{"compound": "ordered Sn0.5Ge0.5O2", "system": "2D form, uniaxial ε = +0.8% along the shortest lattice translation", "method": "rSCAN", "conduction band minimum below the vacuum level [eV]": 5.4}
{"compound": "Pt5HgP", "space_group": "P4/mmm, tetragonal", "method": "WC", "calculated energy gap [eV]": 0.0}
{"compound": "BaSnO2Cl2", "space_group": "P4mm, tetragonal", "method": "GGA-PBEsol", "cell volume per atom [Å³/atom]": 20}
{"compound": "ordered YSc0.5In0.25Ga0.25N2", "space_group": "Cm, monoclinic", "method": "GGA-PBEsol", "orientationally averaged effective hole mass (harmonic average) [mₑ]": 0.559}
{"compound": "CoCuGaSb", "space_group": "Pmc21", "method": "SevenNet-l3i5 (machine-learned potential)", "remark": "without LO-TO splitting", "ω_max(Γ) [cm-1]": 215}
{"compound": "Li3Ag2F5", "space_group": "Immm, orthorhombic", "system": "biaxial ε∥ = -1.6%, (001) plane", "method": "GGA-PBEsol", "orientationally averaged effective hole mass (harmonic average) [mₑ]": 1.960, "E_strained − E_unstrained [meV/atom]": 1.809, "direction-averaged in-plane stress σip (positive for tension) [GPa]": -1.757}
{"compound": "Cd2PCl", "space_group": "R3m, rhombohedral", "system": "biaxial ε∥ = +1.6%, (0001) plane", "method": "GGA-PBEsol", "strain perpendicular to the (0001) plane [%]": -1.332}
{"compound": "InGaAs2", "space_group": "R-3m", "system": "on the lattice of InGaP2", "method": "GGA-PBE", "N(E) within ~0.2 eV of EF [states/eV per atom]": 0.501, "Fermi-surface average of vF [10⁵ m/s]": 8.108}
{"compound": "ordered Ga0.5Al0.5As0.5Sb0.5", "space_group": "R3m, rhombohedral", "system": "biaxial ε∥ = +2%, (0001) plane", "method": "PBE+D3(BJ)", "remark": "doubtful: the k-mesh, or the interpolation on it, may be too coarse; without LO-TO splitting", "ω_max(Γ) [cm-1]": 349}
{"compound": "dhcp Pd", "space_group": "P63/mmc", "method": "GGA-PBEsol", "mass per unit volume [g cm⁻³]": 12.09, "nearest-neighbor distance averaged over all atoms [Å]": 2.735, "lattice parameter along the a axis [Å]": 2.735, "c lattice constant [Å]": 9.025, "mean bond length between the Pd site and its 12 nearest neighbours [Å]": 2.745, "experimental value": "Pd (Fm-3m): density 12 g/cm³ (at STP)"}
{"compound": "Nb4TiN5", "space_group": "I4/mmm", "system": "+0.5% biaxial strain in the (100) plane", "method": "SevenNet-l3i5 (machine-learned potential)", "E_strained − E_unstrained [meV/atom]": 0.503, "direction-averaged in-plane stress σip (positive for tension) [GPa]": 1.513}
{"compound": "sulvanite-type copper tantalum sulfide", "space_group": "P-43m, cubic", "system": "fixed Cu3TaSe4 cell", "method": "GGA-PBEsol", "Hill-averaged Poisson ratio": 0.183, "longitudinal wave velocity of the polycrystalline aggregate [km/s]": 3.583, "transverse sound velocity vt of the polycrystalline aggregate [km/s]": 2.231, "Debye characteristic temperature from elastic data [K]": 261.5}